Simulation summary

formula; space group; system; method; remark; result
a-Al₂O₃ (7.2 OH/nm²); -; "reaction AlMe3 → AlMe2* + Me* (AlMe3 = trimethylaluminium) at a full inhibitor layer of bis(dimethylamino)dimethylsilane (bound by SiMe2(NMe2)2 + H* → SiC4H12N* + C2H7N; 1.8 per nm²), 1.11 nm² cell, gas at 10 Pa"; transition-state theory on r²SCAN+rVV10; "not checked against measurements; from a constrained structure, not a true saddle; one patch of a glass that a learned potential made; the product can fall back, so it assumes a further step that takes 1 s; the slab has a lower form; the true top may be higher; with estimated vibrations"; "log10 of the site-normalised net rate (s⁻¹) at 150 °C, parallel reactions not considered -11.9; log10 of the site-normalised net rate (s⁻¹) at 250 °C, parallel reactions not considered -9.7; log10 of the site-normalised net rate (s⁻¹) at 350 °C, parallel reactions not considered -10.0"
loss of one H atom from adsorbed CH₃NCH₂ to the Al/Co-terminated CoAl(110) surface, leaving CH₂NCH₂* and H*; -; -; harmonic transition-state theory on RPBE//rev-vdW-DF2; -; "log10 of the rate constant of the forward reaction in s⁻¹ at 200 °C 5.0; log10 of the rate constant of the forward reaction in s⁻¹ at 300 °C 6.4; log10 of the rate constant of the forward reaction in s⁻¹ at 400 °C 7.5; log10 of the reverse reaction rate per site in s⁻¹ at unit coverages and 300 °C 5.8; log10 of the reactive sticking probability at 300 °C -3.6"
Nb₃Si; I-4; r2SCAN structure; r2SCAN; -; "a-axis ρ₀λ figure of merit in the constant-mean-free-path approximation 30.6 ×10⁻¹⁶ Ω m²; ρ₀λ product along c (constant mean free path approximation) 46.3 ×10⁻¹⁶ Ω m²; resistivity scaling figure of merit ρλ (constant-λ approximation, from orientation-averaged σ) 34.5 ×10⁻¹⁶ Ω m²"
gaseous Co(SiCl3)(CO)2; -; name: dicarbonyl(trichlorosilyl)cobalt; ωB97M-V//ωB97X-D3(BJ); "a ground state's spin is unsure; spin-contaminated"; "Cl 3p AO contribution to the ionized MO (vertical ionization) 26 %; Si 3p AO contribution to the ionized MO (vertical ionization) 20 %; Si 3s AO contribution to the ionized MO (vertical ionization) 14 %; Co 3d AO contribution to the ionized MO (vertical ionization) 14 %; Co 4s AO contribution to the ionized MO (vertical ionization) 9 %; C 2p AO contribution to the ionized MO (vertical ionization) 5 %"
free film of brookite (Pbca) TiO2; -; with water at a chemical potential of -1.5 eV from a free molecule's energy at 0 K, from bulk and surface energies alone; r²SCAN+rVV10; "this method missed its lab check; probably wrong, as the bulk phases come out in the wrong order"; thickness above which it is more stable than the rutile (P42/mnm) phase (at that phase's density) 5.9 nm
monoclinic hafnium dioxide; -; point defect Rh_Hf, charge -1; r2SCAN; -; "average partial charge from Bader analysis of 2 oxygen atoms 2.0 Å away from the defect center -1.15 e; Bader charge on a single O atom at 2.1 Å from the defect centre, the lower of 2 distinct values there -1.25 e; net Bader charge of one oxygen atom located 2.1 Å from the center of the defect, for the higher-valued of 2 kinds of site there -1.19 e; average partial charge from Bader analysis of 2 oxygen atoms 2.2 Å away from the defect center -1.28 e; O Bader charge (one atom, 2.8 Å from the defect center) -1.30 e; Hf Bader charge (one atom, 3.1 Å from the defect center) 2.64 e"
amorphous mixed oxide of indium, gallium and zinc in the atomic proportions 2:2:1; -; "O atom (bonded to 2 In and 1 Ga; 3.99 Å from the defect) at interstitial H (charge +1; as a hydroxyl; nearest metals Zn at 2.3 Å, In at 2.5 Å, Zn at 2.6 Å, In at 2.6 Å and In at 2.8 Å)"; r2SCAN; "not checked against measurements; a learned potential made the glass; without the cell's charged background, about 0.2 eV higher per unit of positive charge; with the core hole its sign may differ"; "initial-state oxygen 1s core-electron binding energy minus its mean value in the film without defects 0.27 eV; initial-state O 1s core-level binding energy shift relative to the same atom in the defect-free structure 0.04 eV"
acetic acid adsorbed on bare α-MoO3(010); -; coverage 0.77 per nm², intact; RPBE-D3//r²SCAN+rVV10; -; E_ads (negative for stable adsorption) -0.35 eV
lone sodium atom on a free-standing one-layer 1T-PtSe₂ membrane with two Se vacancies, one in each face and as near each other as possible; -; where it lands; r²SCAN+rVV10; -; "q_Bader(Na) 0.87 e; site-projected moment of Na (Hirshfeld scheme) 0.01 μB; total magnetisation 1 μB; nearest-neighbour Na–Pt distance 3.02 Å"
Ru self-diffusion along the Σ13 (31-40)[0001] symmetric tilt grain boundary in hcp Ru; -; -; RPBE; the same calculation in r2SCAN missed its lab check; "VFE of Ru 1.33 eV; E_f(Ru_i) 1.90 eV"
amorphous In-Ga-Zn oxide (In:Ga:Zn = 1:1:2); -; "O atom (bonded to 1 In, 1 Ga and 2 Zn; 3.65 Å from the defect) at an O vacancy holding one H (charge +1; as H on metal; the missing O was bonded to 1 In and 2 Zn; nearest metals Zn at 1.8 Å, Zn at 1.9 Å, In at 2.8 Å, Zn at 2.8 Å and Zn at 3.3 Å)"; LAK on r²SCAN geometries; "such values missed their lab check; a learned potential made the glass"; oxygen-17 quadrupolar coupling C_Q -2.92 MHz
diffusion of H toward the bulk at the Al-terminated θ-CuAl₂(001) surface; -; 1.4 H atoms/nm², from its most stable site up to 2.15 Å deep to that 2.15 to 4.3 Å deep; rev-vdW-DF2; not checked against measurements; preexponential factor A at 300 °C 1.2e+13 s⁻¹